First-principles data

At the BLYP level, cubic perovskite BaRuO3 (space group Pm-3m) (at 12 GPa) shows an electronic DOS in a window of about ±0.2 eV centered on the Fermi energy of 0.657 states/eV per atom, a spin polarization P close to the Fermi level of 0.39 % and a largest on-site spin moment of 0.754 μ_B.
At the optB88-vdW level, Ta₃Mo₅ (space group Imm2) (at p = 2 GPa) shows an electronic DOS in a window of about ±0.2 eV centered on the Fermi energy of 0.489 states/eV per atom.